Computed values

We ran HSE12 on RhIr3Mn2Ta2 [Fmmm, No. 69] and found that its magnetization M is 1.00 μB per atom.
We ran PBEsol+D3(BJ) on Al3AsSb2 [I-4m2, No. 119] (ε_[001] = -3%, uniaxial) and found that its mean atomic volume is 26.0 Å³/atom.
We ran HSE06 on SnPtPd2 [P4/mmm, No. 123] ((001) biaxial strain, ε∥ = -4.5%, ε⊥ = 0) and found that its calculated band-gap energy is 0.00 eV.
When PbGe5Si2 [P3m1, No. 156] is calculated with PBEsol, the average DOS within approximately ±0.2 eV of the Fermi level is 0.139 states/eV per atom.
We ran vdW-DF on MoV2S6 [R-3] and found that its E_form is -0.98 eV atom⁻¹.
We ran r²SCAN on Al2In3Ga3N8 [P3m1] and found that its lowest optical-branch frequency at the BZ center (negative for an imaginary mode) is 47.12 cm-1.
We ran r²SCAN on HgI2Cl [P1, No. 1] (remark: doubtful: it includes the strain energy of another functional's geometry) and found that its E_form is -0.51 eV atom⁻¹.
When ordered Si0.5Ge0.125Sn0.375 [Pmm2, No. 25] is calculated with rVV10, the mean atomic volume is 26.8 Å³/atom.